First-principles data

orthorhombic V-Fe compound V5Fe [Cmmm, No. 65] was studied in PET-OMat-S (machine-learned potential), where its modulus of rigidity (Hill average) equals 45.35 GPa, its Young's modulus (Voigt–Reuss–Hill average) equals 126.0 GPa, its VRH Poisson's ratio equals 0.390, its polycrystalline longitudinal sound velocity equals 6.097 km s⁻¹, its transverse wave speed c_T in a polycrystalline solid equals 2.594 km s⁻¹ and its Debye temperature from elastic constants equals 373.7 K. trigonal B4P2AsSb [P3m1, No. 156] was studied in GFN1-xTB (tight binding), where its modulus of rigidity (Hill average) equals 117.3 GPa, its Young's modulus (Voigt–Reuss–Hill average) equals 279.7 GPa, its single-crystal elastic constant C11 equals 328.0 GPa, its single-crystal elastic constant C12 equals 73.05 GPa, its single-crystal elastic constant C13 equals 45.34 GPa and its single-crystal elastic constant C33 equals 379.4 GPa. Within MACE-MPA-0 (machine-learned potential), Ir3Pt2Ni [C2/m] is found to have a modulus of rigidity (Hill average) of 127.1 GPa, a Young's modulus (Voigt–Reuss–Hill average) of 335.0 GPa, a VRH Poisson's ratio of 0.318, a polycrystalline longitudinal sound velocity of 4.907 km s⁻¹, a transverse wave speed c_T in a polycrystalline solid of 2.533 km s⁻¹ and a Debye temperature from elastic constants of 347.6 K. Within PET-OMat-S (machine-learned potential), tetragonal Lu-Pt-Ni compound LuPt2Ni [P4/mmm, No. 123] is found to have a modulus of rigidity (Hill average) of 74.84 GPa, a Young's modulus (Voigt–Reuss–Hill average) of 195.0 GPa, a single-crystal elastic constant C11 of 229.0 GPa, a single-crystal elastic constant C12 of 130.5 GPa, a single-crystal elastic constant C13 of 131.8 GPa and a single-crystal elastic constant C33 of 239.6 GPa. Within PET-OMAD-S (machine-learned potential), orthorhombic Ag2CdSnSSe3 [Amm2, No. 38] is found to have a modulus of rigidity (Hill average) of 11.13 GPa, a Young's modulus (Voigt–Reuss–Hill average) of 31.07 GPa, a highest Gamma-point phonon wavenumber of the calculated cell of 310.0 cm-1, an energy relative to the ordered Cm structure of 49.23 meV per atom, a VRH Poisson's ratio of 0.396 and a polycrystalline longitudinal sound velocity of 3.387 km s⁻¹. Within r2SCAN+rVV10, trigonal mercury oxide HgO [P3221, No. 154] is found to have a modulus of rigidity (Hill average) of 17.27 GPa, a Young's modulus (Voigt–Reuss–Hill average) of 46.30 GPa, a single-crystal elastic constant C11 of 70.07 GPa, a single-crystal elastic constant C12 of 32.26 GPa, a single-crystal elastic constant C13 of 38.18 GPa and a single-crystal elastic constant C33 of 79.36 GPa. Within SevenNet-0 (machine-learned potential), PtIrNi [P3m1] is found to have a modulus of rigidity (Hill average) of 66.08 GPa, a Young's modulus (Voigt–Reuss–Hill average) of 183.0 GPa, a single-crystal elastic constant C11 of 398.1 GPa, a single-crystal elastic constant C12 of 249.6 GPa, a single-crystal elastic constant C13 of 180.4 GPa and a single-crystal elastic constant C33 of 371.5 GPa. Within PET-OMat-S (machine-learned potential), tetragonal Nb-Ni compound Nb5Ni [P4/mmm, No. 123] is found to have a modulus of rigidity (Hill average) of 22.56 GPa, a Young's modulus (Voigt–Reuss–Hill average) of 64.89 GPa, a single-crystal elastic constant C11 of 219.2 GPa, a single-crystal elastic constant C12 of 169.1 GPa, a single-crystal elastic constant C13 of 141.8 GPa and a single-crystal elastic constant C33 of 235.5 GPa. Within MACE-MPA-0 (machine-learned potential), monoclinic Cu2GeSe3 [Cm, No. 8] is found to have a modulus of rigidity (Hill average) of 16.27 GPa, a Young's modulus (Voigt–Reuss–Hill average) of 44.22 GPa, a VRH Poisson's ratio of 0.359, a polycrystalline longitudinal sound velocity of 3.702 km s⁻¹, a transverse wave speed c_T in a polycrystalline solid of 1.736 km s⁻¹ and a Debye temperature from elastic constants of 206.4 K. In experiments on Cu2GeSe3 (Imm2), the transverse speed of sound is 2.41 km/s (298 K, ultrasonic) and the Debye temperature is 168 K. In experiments on Cu2GeSe3 (high-temperature cubic, F-43m), the longitudinal speed of sound is 4.02 km/s (polycrystal, ultrasonic). Within PET-OMat-S (machine-learned potential), monoclinic In4B2N4AsP [Cm, No. 8] is found to have a modulus of rigidity (Hill average) of 52.65 GPa, a Young's modulus (Voigt–Reuss–Hill average) of 136.8 GPa, a VRH Poisson's ratio of 0.299, a polycrystalline longitudinal sound velocity of 5.546 km s⁻¹, a transverse wave speed c_T in a polycrystalline solid of 2.968 km s⁻¹ and a Debye temperature from elastic constants of 401.2 K. tetragonal Ta-Co compound TaCo [P4/mmm, No. 123] was studied in SevenNet-l3i5 (machine-learned potential) (remark: doubtful: it relaxed to a cell whose proportions differ from the given one's by over 8%), where its modulus of rigidity (Hill average) equals 27.70 GPa, its Young's modulus (Voigt–Reuss–Hill average) equals 79.81 GPa, its single-crystal elastic constant C11 equals 230.9 GPa, its single-crystal elastic constant C12 equals 222.0 GPa, its single-crystal elastic constant C13 equals 202.9 GPa and its single-crystal elastic constant C33 equals 312.1 GPa. tetragonal Ti-Mg compound Ti4Mg3 [I4/mmm, No. 139] was studied in EAM (force field), where its modulus of rigidity (Hill average) equals 27.05 GPa, its Young's modulus (Voigt–Reuss–Hill average) equals 72.73 GPa, its single-crystal elastic constant C11 equals 137.3 GPa, its single-crystal elastic constant C12 equals 34.63 GPa, its single-crystal elastic constant C13 equals 63.56 GPa and its single-crystal elastic constant C33 equals 102.8 GPa. trigonal In2Al4P3Bi3 [P3m1, No. 156] was studied in PET-OMAD-S (machine-learned potential), where its modulus of rigidity (Hill average) equals 18.49 GPa, its Young's modulus (Voigt–Reuss–Hill average) equals 49.67 GPa, its single-crystal elastic constant C11 equals 76.58 GPa, its single-crystal elastic constant C12 equals 39.88 GPa, its single-crystal elastic constant C13 equals 37.08 GPa and its single-crystal elastic constant C33 equals 95.70 GPa. tetragonal Ag6PNbS8 [P-4m2, No. 115] was studied in MACE-MPA-0 (machine-learned potential), where its modulus of rigidity (Hill average) equals 5.95 GPa, its Young's modulus (Voigt–Reuss–Hill average) equals 16.29 GPa, its single-crystal elastic constant C11 equals 29.64 GPa, its single-crystal elastic constant C12 equals 22.67 GPa, its single-crystal elastic constant C13 equals 10.55 GPa and its single-crystal elastic constant C33 equals 40.47 GPa. ScAu6Zn [C2/m] (C2/m order) was studied in MACE-MPA-0 (machine-learned potential), where its modulus of rigidity (Hill average) equals 17.60 GPa, its Young's modulus (Voigt–Reuss–Hill average) equals 50.26 GPa, its highest Gamma-point phonon wavenumber of the calculated cell equals 183.3 cm-1, its energy relative to the ordered P4/mmm structure equals 6.018 meV per atom, its VRH Poisson's ratio equals 0.428 and its polycrystalline longitudinal sound velocity equals 3.039 km s⁻¹. tetragonal copper gallium titanium sulfide Cu2GaTiS4 [I-4, No. 82] was studied in MACE-MPA-0 (machine-learned potential), where its modulus of rigidity (Hill average) equals 22.55 GPa, its Young's modulus (Voigt–Reuss–Hill average) equals 61.25 GPa, its single-crystal elastic constant C11 equals 90.54 GPa, its single-crystal elastic constant C12 equals 62.47 GPa, its single-crystal elastic constant C13 equals 62.12 GPa and its single-crystal elastic constant C33 equals 94.10 GPa. orthorhombic Ni-Ag compound NiAg4 [Immm, No. 71] was studied in EAM (force field), where its modulus of rigidity (Hill average) equals 35.46 GPa, its Young's modulus (Voigt–Reuss–Hill average) equals 96.32 GPa, its VRH Poisson's ratio equals 0.358, its polycrystalline longitudinal sound velocity equals 3.986 km s⁻¹, its transverse wave speed c_T in a polycrystalline solid equals 1.875 km s⁻¹ and its Debye temperature from elastic constants equals 248.6 K. CaHfN2O8 [P-3] was studied in PBEsol, where its modulus of rigidity (Hill average) equals 36.37 GPa, its Young's modulus (Voigt–Reuss–Hill average) equals 91.48 GPa, its single-crystal elastic constant C11 equals 114.5 GPa, its single-crystal elastic constant C12 equals 23.02 GPa and its single-crystal elastic constant C13 equals 45.57 GPa. Ca2PtPdPb4 [Amm2] was studied in PET-MAD-S 1.6 (machine-learned potential) (remark: doubtful: it relaxed to a cell whose proportions differ from the given one's by over 8%), where its modulus of rigidity (Hill average) equals 14.72 GPa, its Young's modulus (Voigt–Reuss–Hill average) equals 40.60 GPa, its VRH Poisson's ratio equals 0.379, its polycrystalline longitudinal sound velocity equals 2.761 km s⁻¹, its transverse wave speed c_T in a polycrystalline solid equals 1.219 km s⁻¹ and its Debye temperature from elastic constants equals 139.4 K. Within r2SCAN, triclinic magnesium gold fluoride MgAuF5 [P-1, No. 2] is found to have a modulus of rigidity (Hill average) of 23.61 GPa, a Young's modulus (Voigt–Reuss–Hill average) of 59.46 GPa, a VRH Poisson's ratio of 0.259, a polycrystalline longitudinal sound velocity of 3.612 km s⁻¹ and a transverse wave speed c_T in a polycrystalline solid of 2.059 km s⁻¹. Within PET-MAD-S 1.6+D3(BJ) (machine-learned potential), monoclinic cesium sodium lithium antimonide CsNaLiSb [P21/m, No. 11] is found to have a modulus of rigidity (Hill average) of 7.29 GPa, a Young's modulus (Voigt–Reuss–Hill average) of 18.28 GPa, a VRH Poisson's ratio of 0.254, a polycrystalline longitudinal sound velocity of 2.609 km s⁻¹, a transverse wave speed c_T in a polycrystalline solid of 1.498 km s⁻¹ and a Debye temperature from elastic constants of 149.5 K. Within PBEsol, orthorhombic aluminum telluride Al2Te3 [Imm2, No. 44] is found to have a modulus of rigidity (Hill average) of 16.59 GPa, a Young's modulus (Voigt–Reuss–Hill average) of 41.13 GPa, a VRH Poisson's ratio of 0.240, a polycrystalline longitudinal sound velocity of 3.233 km s⁻¹ and a transverse wave speed c_T in a polycrystalline solid of 1.892 km s⁻¹. Within SevenNet-l3i5 (machine-learned potential), TiNb2Mo9 [Immm] is found to have a modulus of rigidity (Hill average) of 40.39 GPa, a Young's modulus (Voigt–Reuss–Hill average) of 114.2 GPa, a VRH Poisson's ratio of 0.414, a polycrystalline longitudinal sound velocity of 5.421 km s⁻¹, a transverse wave speed c_T in a polycrystalline solid of 2.077 km s⁻¹ and a Debye temperature from elastic constants of 277.1 K. rhombohedral ordered Hf0.25Zr0.75S1.5Se0.5 [R-3m, No. 166] (cell parameters taken from TiZr3S6Se2) was studied in PBEsol, where its modulus of rigidity (Hill average) equals 28.64 GPa, its Young's modulus (Voigt–Reuss–Hill average) equals 71.95 GPa, its single-crystal elastic constant C11 equals 83.53 GPa, its single-crystal elastic constant C12 equals 27.06 GPa, its single-crystal elastic constant C13 equals 30.08 GPa and its single-crystal elastic constant C33 equals 103.8 GPa. Within PET-OMAD-S (machine-learned potential), Y4SSe5 [C2/m] is found to have a modulus of rigidity (Hill average) of 23.17 GPa, a Young's modulus (Voigt–Reuss–Hill average) of 58.42 GPa, a VRH Poisson's ratio of 0.261, a polycrystalline longitudinal sound velocity of 3.853 km s⁻¹, a transverse wave speed c_T in a polycrystalline solid of 2.192 km s⁻¹ and a Debye temperature from elastic constants of 242.0 K. Within PET-OMAD-S (machine-learned potential), orthorhombic Sc-Au-Ag compound Sc2AuAg [Pmma, No. 51] is found to have a modulus of rigidity (Hill average) of 36.54 GPa, a Young's modulus (Voigt–Reuss–Hill average) of 95.98 GPa, a VRH Poisson's ratio of 0.313, a polycrystalline longitudinal sound velocity of 3.999 km s⁻¹, a transverse wave speed c_T in a polycrystalline solid of 2.085 km s⁻¹ and a Debye temperature from elastic constants of 258.1 K. orthorhombic Nb-Ru-Ni compound Nb2Ru5Ni [Pmmm, No. 47] was studied in PET-OMat-S (machine-learned potential), where its modulus of rigidity (Hill average) equals 115.1 GPa, its Young's modulus (Voigt–Reuss–Hill average) equals 299.2 GPa, its VRH Poisson's ratio equals 0.299, its polycrystalline longitudinal sound velocity equals 6.108 km s⁻¹, its transverse wave speed c_T in a polycrystalline solid equals 3.268 km s⁻¹ and its Debye temperature from elastic constants equals 446.2 K. TaIr7 [Fm-3m] was studied in GFN1-xTB (tight binding), where its modulus of rigidity (Hill average) equals 154.5 GPa, its Young's modulus (Voigt–Reuss–Hill average) equals 380.6 GPa, its single-crystal elastic constant C11 equals 414.0 GPa, its single-crystal elastic constant C12 equals 147.3 GPa, its single-crystal elastic constant C44 equals 170.5 GPa and its VRH Poisson's ratio equals 0.231. Within r2SCAN, rhombohedral potassium lithium thallium antimonide KLiTlSb [R3m, No. 160] is found to have a modulus of rigidity (Hill average) of 9.26 GPa, a Young's modulus (Voigt–Reuss–Hill average) of 23.70 GPa, a single-crystal elastic constant C11 of 39.63 GPa, a single-crystal elastic constant C12 of 14.45 GPa and a single-crystal elastic constant C13 of 10.17 GPa. Within PET-OMat-S (machine-learned potential), L21 MgNi2Sb is found to have a modulus of rigidity (Hill average) of 35.82 GPa, a Young's modulus (Voigt–Reuss–Hill average) of 97.08 GPa, a single-crystal elastic constant C11 of 130.7 GPa, a single-crystal elastic constant C12 of 102.1 GPa, a single-crystal elastic constant C44 of 65.02 GPa and a VRH Poisson's ratio of 0.355. Within PBEsol, MgHg3S2Se2 [Fmm2] is found to have a modulus of rigidity (Hill average) of 14.72 GPa, a Young's modulus (Voigt–Reuss–Hill average) of 40.50 GPa, a VRH Poisson's ratio of 0.375, a polycrystalline longitudinal sound velocity of 3.325 km s⁻¹, a transverse wave speed c_T in a polycrystalline solid of 1.486 km s⁻¹ and a Debye temperature from elastic constants of 167.6 K. Within PET-MAD-S 1.6+D3(BJ) (machine-learned potential), trigonal Cd5ZnS4Te2 [P3m1, No. 156] is found to have a modulus of rigidity (Hill average) of 15.01 GPa, a Young's modulus (Voigt–Reuss–Hill average) of 41.22 GPa, a single-crystal elastic constant C11 of 73.23 GPa, a single-crystal elastic constant C12 of 44.31 GPa, a single-crystal elastic constant C13 of 40.56 GPa and a single-crystal elastic constant C33 of 91.74 GPa.